Computed values

| Compound | Case | Method | Remark | Result |
|---|---|---|---|---|
| reaction Ir(C2H4)2(Cp)* → Ir(C2H4)(Cp)* + C2H4* on Ir(111) | - | harmonic transition-state theory on rev-vdW-DF2 | this method missed its lab check on barriers; only an estimate, as no saddle converged | log10 of the forward rate coefficient in s⁻¹ at 200 °C 3.1; log10 of the forward rate coefficient in s⁻¹ at 300 °C 5.2; log10 of the forward rate coefficient in s⁻¹ at 400 °C 6.7; log10 of the reverse rate constant in s⁻¹ at 300 °C, per site at unit coverages -17.4; log10 of the reaction probability per gas-surface collision at 300 °C -4.2 |
| CHNC(CH3)NCH* dissociation to CHNC(CH3)NC* + H* on the CoAl(110) surface exposing both Al and Co | - | harmonic transition-state theory on RPBE//rev-vdW-DF2 | - | log10 of the forward rate coefficient in s⁻¹ at 200 °C 12.3; log10 of the forward rate coefficient in s⁻¹ at 300 °C 12.5; log10 of the forward rate coefficient in s⁻¹ at 400 °C 12.6; log10 of the reverse rate constant in s⁻¹ at 300 °C, per site at unit coverages 4.2 |
| reaction Ni(Me-amd)* + H* → Ni* + HMe-amd* on Al/Ni-terminated NiAl(110) | HMe-amd: N,N'-dimethylacetamidine, Me-amd: N,N'-dimethylacetamidinate | harmonic transition-state theory on RPBE//rev-vdW-DF2 | the saddle is only one stage's, and another may be higher; DFT didn't follow the whole path | log10 k_fwd (s⁻¹ per site, unit coverages) at 200 °C -1.7; log10 k_fwd (s⁻¹ per site, unit coverages) at 300 °C 0.7; log10 k_fwd (s⁻¹ per site, unit coverages) at 400 °C 2.3; log10 of the reverse rate constant in s⁻¹ at 300 °C, per site at unit coverages 13.1 |
| the reaction CH3NH* → CH2NH* + H* on Si/Ti-terminated C54-TiSi2(131) (axes a < b < c) | - | harmonic transition-state theory on RPBE//rev-vdW-DF2 | the barrier may be too low, as DFT didn't follow the whole path | log10 of the forward rate coefficient in s⁻¹ at 200 °C 1.1; log10 of the forward rate coefficient in s⁻¹ at 300 °C 3.1; log10 of the forward rate coefficient in s⁻¹ at 400 °C 4.5; log10 of the reverse rate constant in s⁻¹ at 300 °C, per site at unit coverages 6.0 |
| elementary step CH2C(CH2)CO* + * → CH2CCH2* + CO* on Ru(0001) | - | harmonic transition-state theory on optB88-vdW//rev-vdW-DF2 | the same calculation in rev-vdW-DF2 missed its lab check on barriers | log10 of the forward rate coefficient in s⁻¹ at 200 °C 9.8; log10 of the forward rate coefficient in s⁻¹ at 300 °C 10.5; log10 of the forward rate coefficient in s⁻¹ at 400 °C 11.0; log10 of the reverse rate constant in s⁻¹ at 300 °C, per site at unit coverages 3.8 |
| the reaction Al(acac)(CH3)2* → Al(CH3)2* + acac* on Mo(110) | acac: acetylacetonate | harmonic transition-state theory on optB88-vdW//rev-vdW-DF2 | the same calculation in rev-vdW-DF2 missed its lab check on barriers | log10 of the forward rate coefficient in s⁻¹ at 200 °C 9.0; log10 of the forward rate coefficient in s⁻¹ at 300 °C 9.8; log10 of the forward rate coefficient in s⁻¹ at 400 °C 10.4; log10 of the reverse rate constant in s⁻¹ at 300 °C, per site at unit coverages 11.9; log10 of the reaction probability per gas-surface collision at 300 °C 0.0 |
| reaction MoCl5* + SiCl3* → MoCl4* + SiCl4* on the Si-terminated tetragonal MoSi2(112) surface | - | harmonic transition-state theory on RPBE//rev-vdW-DF2 | a lower path, on which other bonds change too, may exist; further bonds break past the saddle | log10 k_fwd (s⁻¹ per site, unit coverages) at 200 °C -6.1; log10 k_fwd (s⁻¹ per site, unit coverages) at 300 °C -2.8; log10 k_fwd (s⁻¹ per site, unit coverages) at 400 °C -0.5; log10 of the reverse rate constant in s⁻¹ at 300 °C, per site at unit coverages 1.8 |
| dissociation of adsorbed cyclo[CH2CH2CH2CH2CH2CH] into cyclo[CH2CH2CH2CH2CHCH]* and H* on Ni(111) | - | harmonic transition-state theory on optB88-vdW//rev-vdW-DF2 | the same calculation in rev-vdW-DF2 missed its lab check on barriers | log10 of the forward rate coefficient in s⁻¹ at 200 °C 8.3; log10 of the forward rate coefficient in s⁻¹ at 300 °C 9.1; log10 of the forward rate coefficient in s⁻¹ at 400 °C 9.7; log10 of the reverse rate constant in s⁻¹ at 300 °C, per site at unit coverages 6.2 |
| reaction cyclo[CH(SiCl)CHCHCHCH]* → cyclo[CH(Si)CHCHCHCH]* + Cl* on Si-terminated TiSi(210) (axes b < c < a) | - | harmonic transition-state theory on optB88-vdW//rev-vdW-DF2 | the same calculation in rev-vdW-DF2 missed its lab check on barriers | log10 of the forward rate coefficient in s⁻¹ at 200 °C 10.2; log10 of the forward rate coefficient in s⁻¹ at 300 °C 10.7; log10 of the forward rate coefficient in s⁻¹ at 400 °C 11.0; log10 of the reverse rate constant in s⁻¹ at 300 °C, per site at unit coverages 12.1 |
| the reaction C2H5* → C2H4* + H* on Rh(211) | - | harmonic transition-state theory on RPBE//rev-vdW-DF2 | - | log10 of the forward rate coefficient in s⁻¹ at 200 °C 10.9; log10 of the forward rate coefficient in s⁻¹ at 300 °C 11.2; log10 of the forward rate coefficient in s⁻¹ at 400 °C 11.5; log10 of the reverse rate constant in s⁻¹ at 300 °C, per site at unit coverages 8.1 |
| surface reaction Al(CH3CH(CH2)CH3)I2(ads) → Al(CH3CH(CH2)CH3)I(ads) + I(ads) on aluminum-terminated Al3Ti(110) | - | harmonic transition-state theory on RPBE//rev-vdW-DF2 | an adsorbate has partly split | log10 of the forward rate coefficient in s⁻¹ at 200 °C 12.2; log10 of the forward rate coefficient in s⁻¹ at 300 °C 12.2; log10 of the forward rate coefficient in s⁻¹ at 400 °C 12.3 |
| reaction Al(CH3CH(CH2)CH3)(Cp)* → Al(CH3CH(CH2)CH3)* + (Cp)* on Al-terminated RuAl(100) | - | harmonic transition-state theory on optB88-vdW//rev-vdW-DF2 | the same calculation in rev-vdW-DF2 missed its lab check on barriers | log10 of the forward rate coefficient in s⁻¹ at 200 °C 7.5; log10 of the forward rate coefficient in s⁻¹ at 300 °C 8.6; log10 of the forward rate coefficient in s⁻¹ at 400 °C 9.5; log10 of the reverse rate constant in s⁻¹ at 300 °C, per site at unit coverages 10.2 |